Relaxed structures from a DFT study of Cr on Al's site at the threading mixed (a+c) dislocation in AlN (P63mc)

They can include metastable forms and reference structures, such as a clean host or a free molecule. Learned potentials proposed many of the starting structures, and made any amorphous part.

The defect in the dipole's cell (Al335CrN336, net moment 3 μB), relaxed in r2SCAN:
672
Lattice="18.421 -18.8895 1.8583 18.7425 18.8895 -2.6399 0 0 9.9566" pbc="T T T"
N 22.889 11.658 -1.552
N 16.704 11.743 -1.478
Al 27.494 7.237 -1.401
N 19.827 11.699 -1.433
N 15.293 14.504 -1.377
Al 25.938 9.857 -1.271
N 18.457 14.42 -1.259
N 21.547 14.378 -1.29
Al 24.438 7.211 -1.077
Al 13.499 9.944 -1.146
Al 26.075 4.583 -1.034
Al 15.113 7.204 -0.997
Al 22.874 9.874 -1.003
Al 24.457 12.522 -1.025
N 20.377 17.098 -0.986
N 17.293 17.152 -0.982
Al 18.261 7.215 -0.884
Al 21.37 7.203 -0.909
Al 16.654 9.921 -0.944
Al 19.785 9.897 -0.895
Al 15.137 12.656 -0.94
Al 27.895 2.031 -0.762
Al 16.838 4.515 -0.794
Al 19.963 4.519 -0.764
Al 23.042 4.521 -0.835
Al 18.296 12.601 -0.803
Al 21.401 12.571 -0.83
Al 34.484 0.984 -0.659
Al 31.406 1.235 -0.677
Al 24.851 1.852 -0.663
Al 18.686 1.819 -0.572
Al 21.774 1.819 -0.593
Al 16.944 15.333 -0.615
Al 20.058 15.284 -0.587
Al 29.576 -0.498 -0.519
Al 23.594 -0.879 -0.369
Al 26.664 -0.803 -0.373
N 31.893 4.72 -0.337
Al 18.892 18.009 -0.287
Al 25.462 -3.565 -0.093
Al 9.438 0.452 -0.073
Al 33.404 3.721 -0.115
N 30.388 -4.285 -0.009
N 7.094 4.415 -0.015
Al 28.65 -3.462 0.129
Al 6.546 0.776 0.05
Al 3.487 0.866 0.054
Al 27.194 -6.245 0.199
Al 13.181 -3.682 0.235
N 8.838 7.102 0.308
Al 5.427 3.537 0.385
N 29.004 4.651 0.36
N 10.375 4.27 0.483
N 27.447 7.251 0.478
N 10.41 9.919 0.468
Al 30.359 -6.128 0.557
N 8.714 -4.667 0.629
Al 8.618 3.433 0.602
Cr 30.561 3.623 0.645
N 25.898 9.883 0.614
Al 11.768 -6.372 0.707
Al 7.196 6.208 0.703
N 11.968 7.117 0.659
N 7.169 -7.275 0.788
N 26.065 4.558 0.846
N 24.419 7.211 0.81
N 13.522 9.946 0.771
N 32.629 -1.592 0.894
Al 29.036 6.404 0.898
N 15.128 7.193 0.916
N 22.85 9.889 0.889
N 24.408 12.561 0.862
Al 10.257 -9.018 0.976
Al 10.27 -3.878 0.995
N 13.681 4.411 0.968
Al 10.364 6.124 1.047
N 18.271 7.208 1.02
N 21.369 7.201 0.987
Al 27.474 9.009 1.041
N 16.664 9.925 0.964
N 19.779 9.905 1.004
N 15.155 12.671 0.969
Al 32.223 -3.415 1.09
N 27.94 1.949 1.122
N 16.859 4.495 1.114
N 19.98 4.505 1.136
N 23.052 4.507 1.057
N 18.283 12.62 1.1
N 21.369 12.597 1.067
Al 8.742 -6.415 1.2
N 5.813 -4.575 1.16
N 34.496 1.028 1.246
N 31.427 1.365 1.231
N 24.877 1.823 1.237
Al 11.94 8.973 1.203
N 12.503 1.61 1.332
N 15.611 1.762 1.319
N 18.708 1.8 1.33
N 21.797 1.801 1.308
Al 25.991 6.348 1.314
N 20.009 15.319 1.314
N 16.904 15.357 1.29
N 29.556 -0.548 1.355
Al 27.64 3.746 1.403
Al 13.558 6.258 1.422
Al 24.409 8.986 1.371
Al 13.519 11.783 1.365
N 7.788 -1.969 1.494
N 20.532 -0.909 1.542
N 23.614 -0.9 1.531
N 26.674 -0.838 1.522
Al 12.164 3.438 1.545
Al 22.933 6.306 1.548
Al 15.077 9.022 1.462
Al 22.907 11.653 1.536
N 4.716 -1.837 1.597
N 11.32 -1.331 1.633
N 14.357 -0.996 1.638
N 17.446 -0.919 1.574
Al 34.255 -0.804 1.591
Al 16.717 6.314 1.601
Al 19.842 6.312 1.638
Al 18.222 9.013 1.582
Al 21.332 8.99 1.553
Al 16.691 11.726 1.592
Al 19.825 11.688 1.646
N 18.845 18.049 1.611
N 22.32 -14.388 1.707
N 19.203 -14.339 1.718
Al 7.376 -3.75 1.723
N 22.353 -3.619 1.745
Al 15.326 3.582 1.722
Al 24.624 3.634 1.65
Al 15.259 14.455 1.685
N 19.251 -3.615 1.761
N 25.486 -3.593 1.815
Al 31.321 -0.521 1.751
N 9.412 0.484 1.79
Al 18.456 3.613 1.781
Al 21.556 3.611 1.76
N 33.376 3.777 1.759
Al 18.435 14.392 1.815
Al 21.534 14.356 1.793
Al 18.83 -17.98 1.933
N 16.153 -14.268 1.867
N 20.931 -11.686 1.87
N 24.08 -11.735 1.933
N 22.552 -9.019 1.939
N 20.945 -6.317 1.882
N 24.071 -6.321 1.926
N 16.18 -3.633 1.867
N 6.554 0.816 1.94
Al 23.379 0.918 1.949
Al 26.475 0.995 1.891
Al 29.561 1.337 1.914
N 17.833 -11.643 1.965
N 19.432 -8.991 1.959
N 17.847 -6.307 1.964
Al 4.383 -3.646 1.973
N 28.671 -3.477 2.028
Al 14.131 0.833 2.013
N 3.505 0.895 1.953
Al 17.203 0.897 1.996
Al 20.289 0.906 1.983
Al 33.042 1.993 2.016
N 16.344 -8.976 2.127
N 25.698 -9.026 2.065
N 27.222 -6.26 2.109
N 13.155 -3.757 2.102
Al 17.274 17.118 2.093
Al 20.352 17.071 2.089
Al 20.727 -15.297 2.206
N 14.763 -11.599 2.234
N 14.782 -6.338 2.184
Al 19.025 -1.803 2.216
Al 22.11 -1.8 2.195
Al 25.202 -1.763 2.21
Al 28.293 -1.637 2.213
Al 11.172 0.522 2.178
Al 17.658 -15.258 2.281
Al 15.952 -1.824 2.287
Al 9.484 -1.487 2.331
Al 6.335 -1.02 2.274
Al 3.231 -0.926 2.326
N 5.449 3.572 2.292
Al 19.37 -12.581 2.444
Al 22.472 -12.617 2.423
N 13.268 -8.965 2.444
Al 20.822 -4.507 2.385
Al 23.943 -4.497 2.413
Al 12.901 -1.967 2.396
Al 20.984 -9.902 2.512
Al 19.409 -7.199 2.527
Al 22.511 -7.211 2.502
N 30.409 -6.133 2.479
Al 17.746 -4.505 2.457
N 8.631 3.436 2.492
N 30.361 3.713 2.457
Al 16.309 -12.533 2.626
Al 17.9 -9.878 2.614
Al 24.107 -9.929 2.56
Al 25.652 -7.195 2.611
N 11.716 -6.339 2.586
Al 27.121 -4.414 2.564
Al 8.187 1.592 2.648
Al 2.021 1.801 2.65
N 7.224 6.226 2.612
N 11.723 -11.581 2.662
Al 16.348 -7.201 2.692
Al 14.722 -4.549 2.654
Al 5.104 1.742 2.651
Al 31.928 4.61 2.742
Al 27.249 -9.945 2.758
N 10.143 -3.66 2.766
N 28.957 6.377 2.778
Al 14.839 -9.852 2.872
N 10.204 -8.989 2.856
Al 28.802 -7.119 2.873
N 27.423 8.988 2.925
Al 13.282 -12.482 3.028
Al 13.298 -7.203 3.008
N 32.167 -3.435 2.97
Al 7.097 4.375 3.047
N 10.42 6.126 2.97
N 8.686 -6.36 3.078
Al 11.704 -4.551 3.101
Al 30.43 -4.299 3.077
N 11.974 8.962 3.12
N 25.932 6.315 3.202
Al 11.789 -9.845 3.262
N 27.523 3.673 3.268
N 13.586 6.243 3.333
N 24.37 8.97 3.261
N 13.544 11.792 3.282
Al 10.262 -7.243 3.448
N 12.145 3.449 3.437
N 22.891 6.282 3.443
Al 8.808 7.089 3.369
N 15.095 9.02 3.373
N 21.312 8.984 3.449
N 22.889 11.659 3.426
N 34.216 -0.767 3.483
N 24.556 3.592 3.543
Al 29.073 4.644 3.459
N 16.713 6.301 3.506
N 19.818 6.295 3.538
N 18.22 9.012 3.485
Al 10.382 9.913 3.529
N 16.704 11.744 3.501
N 19.826 11.7 3.545
N 7.277 -3.665 3.589
N 31.288 -0.537 3.622
N 15.304 3.561 3.628
Al 10.422 4.298 3.569
Al 27.486 7.246 3.576
N 15.292 14.506 3.602
Al 8.832 -4.624 3.746
N 18.422 3.588 3.685
N 21.507 3.58 3.659
Al 11.95 7.127 3.719
Al 25.936 9.86 3.708
N 18.456 14.421 3.72
N 21.547 14.378 3.689
N 18.847 -17.949 3.835
N 26.434 0.952 3.793
N 29.536 1.328 3.803
Al 13.499 9.944 3.832
Al 7.217 -7.257 3.885
N 4.317 -3.601 3.865
N 14.104 0.799 3.909
N 17.167 0.864 3.896
N 20.246 0.872 3.884
N 23.332 0.879 3.851
N 33.019 2.043 3.895
Al 26.068 4.583 3.945
Al 24.435 7.212 3.901
Al 32.629 -1.659 3.969
Al 13.658 4.453 4.029
Al 15.113 7.204 3.981
Al 16.654 9.922 4.035
Al 22.873 9.875 3.975
Al 24.456 12.524 3.953
Al 15.136 12.658 4.038
N 20.376 17.098 3.992
N 17.291 17.155 3.997
N 20.742 -15.27 4.109
N 18.984 -1.836 4.115
N 22.073 -1.834 4.096
N 25.17 -1.802 4.112
N 28.255 -1.688 4.107
N 11.154 0.553 4.053
Al 23.039 4.521 4.143
Al 18.261 7.215 4.094
Al 21.369 7.203 4.069
Al 19.785 9.897 4.083
Al 21.401 12.571 4.149
N 17.66 -15.227 4.178
N 15.911 -1.863 4.183
N 9.426 -1.382 4.234
N 6.278 -0.966 4.177
N 3.177 -0.881 4.226
Al 27.893 2.036 4.219
Al 16.838 4.515 4.184
Al 19.962 4.519 4.214
Al 18.295 12.602 4.176
N 19.37 -12.561 4.341
N 22.485 -12.594 4.326
Al 5.827 -4.597 4.257
N 20.793 -4.529 4.286
N 23.928 -4.519 4.32
N 12.882 -2.022 4.275
Al 34.482 0.981 4.322
Al 31.404 1.237 4.299
Al 24.85 1.852 4.316
N 20.98 -9.894 4.412
N 19.385 -7.207 4.424
N 22.504 -7.217 4.406
N 17.704 -4.533 4.351
Al 12.504 1.675 4.402
Al 15.594 1.792 4.393
Al 18.686 1.819 4.406
Al 21.773 1.819 4.385
Al 16.943 15.335 4.364
Al 20.058 15.285 4.391
N 16.296 -12.512 4.514
N 17.88 -9.871 4.507
N 24.118 -9.923 4.468
N 25.663 -7.206 4.524
N 14.661 -4.585 4.539
N 27.121 -4.446 4.481
Al 29.573 -0.493 4.466
N 8.137 1.655 4.539
N 1.976 1.843 4.549
Al 17.363 -17.039 4.56
N 16.305 -7.214 4.581
Al 7.736 -2.043 4.593
Al 20.511 -0.891 4.619
Al 23.593 -0.879 4.609
Al 26.663 -0.803 4.605
N 5.063 1.788 4.55
N 31.842 4.661 4.629
N 27.277 -9.954 4.675
Al 4.686 -1.869 4.675
Al 11.29 -1.213 4.728
Al 14.343 -0.953 4.713
Al 17.429 -0.895 4.652
Al 18.891 18.01 4.691
Al 19.238 -14.372 4.8
Al 22.34 -14.417 4.781
N 14.801 -9.858 4.76
N 28.835 -7.136 4.791
Al 19.238 -3.597 4.84
Al 22.333 -3.6 4.819
Al 33.396 3.708 4.849
N 13.242 -12.492 4.907
Al 20.945 -11.699 4.948
N 13.241 -7.231 4.893
Al 25.462 -3.565 4.885
Al 9.438 0.452 4.906
Al 16.202 -14.31 4.961
Al 17.866 -11.66 5.05
Al 24.075 -11.747 5.001
Al 19.442 -8.99 5.04
Al 22.546 -9.016 5.013
Al 17.852 -6.295 5.047
Al 20.937 -6.305 4.96
Al 24.053 -6.305 4.999
N 11.62 -4.631 4.97
N 30.389 -4.284 4.969
Al 16.178 -3.608 4.952
Al 6.545 0.777 5.029
Al 3.486 0.866 5.033
N 7.093 4.415 4.963
N 11.74 -9.868 5.144
Al 25.678 -9.026 5.132
Al 28.651 -3.461 5.108
Al 16.37 -8.977 5.216
Al 27.194 -6.245 5.177
Al 13.181 -3.682 5.213
Al 14.819 -11.629 5.328
N 10.204 -7.274 5.328
Al 14.803 -6.319 5.279
N 28.987 4.642 5.319
N 8.838 7.102 5.286
Al 5.426 3.537 5.363
N 10.41 9.92 5.446
Al 13.313 -8.981 5.539
Al 30.359 -6.128 5.535
N 10.375 4.27 5.462
N 27.441 7.252 5.455
N 8.713 -4.665 5.607
Al 8.618 3.433 5.58
N 11.967 7.117 5.637
N 25.897 9.883 5.593
Al 11.768 -6.371 5.685
Al 30.554 3.861 5.717
Al 7.196 6.208 5.681
N 13.522 9.946 5.749
Al 11.787 -11.614 5.765
N 7.168 -7.273 5.766
N 26.059 4.56 5.826
N 24.416 7.212 5.788
N 24.409 12.561 5.841
N 32.628 -1.588 5.875
N 13.681 4.411 5.946
Al 29.021 6.404 5.871
N 15.128 7.193 5.894
N 16.664 9.925 5.942
N 22.85 9.889 5.867
N 15.155 12.671 5.947
Al 10.255 -9.016 5.954
Al 10.269 -3.877 5.974
N 23.05 4.508 6.036
Al 10.364 6.124 6.026
N 18.271 7.208 5.998
N 21.367 7.201 5.965
Al 27.473 9.01 6.021
N 19.778 9.905 5.983
N 21.369 12.597 6.045
N 5.813 -4.574 6.138
Al 32.222 -3.412 6.07
N 27.942 1.958 6.104
N 16.859 4.495 6.092
N 19.979 4.505 6.114
N 18.283 12.621 6.078
Al 8.741 -6.414 6.178
N 34.488 1.034 6.228
N 31.417 1.387 6.194
N 24.877 1.824 6.215
Al 11.94 8.973 6.181
N 29.552 -0.534 6.335
N 12.503 1.61 6.31
N 15.611 1.762 6.297
N 18.708 1.8 6.309
N 21.797 1.801 6.286
Al 25.986 6.349 6.295
Al 13.519 11.784 6.343
N 20.009 15.319 6.292
N 16.904 15.357 6.269
Al 27.63 3.75 6.387
Al 13.558 6.258 6.401
Al 15.077 9.022 6.441
Al 24.408 8.987 6.35
N 17.318 -16.998 6.457
N 7.788 -1.969 6.473
N 20.532 -0.909 6.52
N 23.614 -0.901 6.509
N 26.673 -0.837 6.499
Al 12.164 3.438 6.523
Al 22.931 6.307 6.527
Al 21.332 8.99 6.532
Al 22.906 11.653 6.515
N 4.716 -1.836 6.576
N 11.32 -1.332 6.611
N 14.356 -0.996 6.616
N 17.445 -0.919 6.553
Al 34.253 -0.8 6.572
Al 24.621 3.634 6.629
Al 16.717 6.314 6.579
Al 19.842 6.312 6.616
Al 18.222 9.013 6.56
Al 16.691 11.726 6.57
Al 19.825 11.688 6.624
N 18.846 18.05 6.589
N 22.319 -14.388 6.685
N 19.2 -14.34 6.696
Al 7.376 -3.75 6.702
N 19.251 -3.615 6.74
N 22.353 -3.619 6.724
Al 31.315 -0.514 6.724
Al 15.326 3.582 6.7
Al 21.554 3.611 6.738
N 33.377 3.791 6.724
Al 15.26 14.454 6.664
N 16.144 -14.271 6.846
N 20.931 -11.686 6.848
N 16.179 -3.634 6.846
N 25.486 -3.592 6.793
N 9.412 0.484 6.769
Al 18.456 3.613 6.759
Al 18.435 14.392 6.793
Al 21.534 14.356 6.772
Al 18.829 -17.981 6.912
N 24.08 -11.735 6.911
N 17.832 -11.645 6.942
N 19.432 -8.991 6.937
N 22.552 -9.019 6.918
N 17.847 -6.308 6.942
N 20.944 -6.317 6.861
N 24.071 -6.32 6.905
N 6.554 0.817 6.919
N 3.504 0.895 6.931
Al 23.38 0.918 6.928
Al 26.479 0.997 6.867
Al 29.575 1.374 6.895
N 25.698 -9.026 7.043
Al 4.383 -3.645 6.951
N 28.671 -3.474 7.005
Al 14.131 0.833 6.992
Al 17.203 0.897 6.975
Al 20.289 0.906 6.961
Al 33.031 2.01 6.995
N 16.343 -8.98 7.106
N 27.222 -6.26 7.088
N 13.155 -3.758 7.08
Al 17.275 17.118 7.071
Al 20.353 17.071 7.068
Al 20.725 -15.297 7.184
N 14.764 -11.61 7.212
N 14.781 -6.34 7.163
Al 19.025 -1.803 7.194
Al 22.11 -1.801 7.173
Al 25.202 -1.762 7.189
Al 28.294 -1.631 7.189
Al 11.172 0.522 7.156
Al 17.654 -15.259 7.259
Al 15.952 -1.824 7.265
Al 9.484 -1.487 7.31
Al 6.335 -1.019 7.252
Al 3.231 -0.926 7.304
N 5.449 3.572 7.27
Al 19.37 -12.581 7.422
Al 22.472 -12.617 7.401
N 13.268 -8.971 7.423
Al 17.746 -4.506 7.436
Al 20.822 -4.507 7.363
Al 23.943 -4.497 7.391
Al 12.901 -1.968 7.374
Al 20.984 -9.902 7.491
Al 24.107 -9.929 7.539
Al 19.409 -7.199 7.506
Al 22.511 -7.211 7.48
N 30.408 -6.133 7.457
Al 27.121 -4.412 7.542
N 8.631 3.436 7.47
N 30.422 3.706 7.494
Al 16.314 -12.537 7.607
N 11.724 -11.594 7.641
Al 17.9 -9.879 7.593
Al 25.652 -7.194 7.589
N 11.717 -6.341 7.564
Al 14.722 -4.551 7.633
Al 8.187 1.592 7.626
Al 5.104 1.742 7.629
Al 2.02 1.801 7.628
N 7.224 6.226 7.591
Al 27.249 -9.945 7.736
Al 16.347 -7.203 7.67
N 10.144 -3.661 7.745
N 10.206 -8.994 7.835
Al 31.966 4.626 7.775
N 28.964 6.363 7.751
Al 14.839 -9.857 7.851
Al 28.802 -7.118 7.851
N 32.168 -3.435 7.949
N 10.42 6.126 7.948
N 27.426 8.982 7.904
Al 13.29 -12.493 7.99
Al 13.298 -7.207 7.987
Al 7.097 4.375 8.026
N 8.687 -6.362 8.057
Al 11.704 -4.553 8.079
Al 30.43 -4.298 8.055
N 11.974 8.962 8.098
Al 11.79 -9.852 8.241
N 25.934 6.315 8.181
N 24.371 8.969 8.239
N 27.539 3.68 8.254
N 13.586 6.243 8.311
Al 8.808 7.089 8.347
N 13.544 11.792 8.26
Al 10.263 -7.247 8.426
N 12.145 3.449 8.415
Al 29.111 4.627 8.448
N 22.892 6.282 8.422
N 15.095 9.02 8.352
N 21.313 8.984 8.428
N 34.218 -0.765 8.463
N 24.56 3.593 8.521
Al 10.423 4.298 8.548
N 16.713 6.301 8.484
N 19.818 6.295 8.516
N 18.22 9.012 8.464
Al 10.382 9.913 8.508
N 7.278 -3.665 8.568
N 31.295 -0.534 8.595
N 15.304 3.561 8.607
N 21.509 3.58 8.637
Al 8.832 -4.625 8.724
N 18.423 3.588 8.663
Al 11.95 7.126 8.698
N 18.845 -17.949 8.813
N 4.317 -3.6 8.843
N 23.332 0.879 8.829
N 26.433 0.952 8.77
N 29.533 1.312 8.783
Al 7.217 -7.257 8.864
Al 32.632 -1.66 8.944
N 14.104 0.799 8.887
N 17.167 0.864 8.874
N 20.246 0.872 8.862
N 33.02 2.052 8.878
N 11.154 0.553 9.031
Al 13.658 4.453 9.007
N 20.742 -15.27 9.087
N 18.984 -1.836 9.093
N 22.073 -1.834 9.074
N 25.17 -1.801 9.091
N 28.255 -1.692 9.085
N 17.661 -15.226 9.155
Al 5.827 -4.597 9.236
N 15.911 -1.863 9.161
N 9.426 -1.382 9.212
N 6.278 -0.966 9.155
N 3.177 -0.88 9.205
N 19.371 -12.56 9.319
N 22.485 -12.594 9.304
N 17.705 -4.533 9.33
N 20.793 -4.528 9.264
N 23.928 -4.519 9.298
N 12.882 -2.022 9.253
N 20.98 -9.893 9.391
N 24.119 -9.923 9.447
N 19.385 -7.207 9.402
N 22.504 -7.217 9.384
Al 12.504 1.675 9.38
Al 15.594 1.792 9.371
Al 17.361 -17.038 9.538
N 16.3 -12.51 9.493
N 17.881 -9.87 9.485
N 25.663 -7.206 9.502
N 14.661 -4.585 9.517
N 27.12 -4.446 9.459
N 8.137 1.655 9.517
N 1.977 1.843 9.527
N 5.063 1.788 9.529
N 16.306 -7.213 9.559
Al 7.736 -2.043 9.572
Al 17.429 -0.895 9.63
Al 20.511 -0.89 9.597
N 27.277 -9.954 9.653
N 14.803 -9.856 9.736
Al 4.686 -1.869 9.653
Al 11.29 -1.213 9.706
Al 14.343 -0.953 9.692
Al 19.239 -14.372 9.778
Al 22.34 -14.417 9.759
N 28.835 -7.136 9.77
Al 19.238 -3.597 9.818
Al 22.333 -3.6 9.797
Al 16.205 -14.308 9.937
N 13.25 -12.492 9.865
Al 20.945 -11.699 9.927
N 13.242 -7.232 9.87
Al 20.937 -6.304 9.938
N 11.621 -4.632 9.948
Al 16.179 -3.608 9.931
Al 17.868 -11.658 10.03
Al 24.075 -11.747 9.98
Al 19.443 -8.989 10.018
Al 22.546 -9.016 9.992
Al 17.853 -6.295 10.025
Al 24.053 -6.305 9.977
N 11.743 -9.873 10.122
Al 25.678 -9.026 10.11
Al 16.372 -8.976 10.194
Al 14.82 -11.626 10.305
N 10.205 -7.277 10.306
Al 14.803 -6.319 10.257
Al 13.313 -8.982 10.517
Al 11.793 -11.621 10.742
N 17.321 -16.996 11.435
